Calculated properties

LaRh2SbAs (space group P4/nmm) by r2SCAN meta-GGA => total magnetic moment per atom 0.00 Bohr magnetons per atom
B5Pr2 (space group C2/c, #15) by r2SCAN meta-GGA => average partial charge on praseodymium by Bader partitioning 1.39 e, average partial charge on boron by Bader partitioning -0.55 e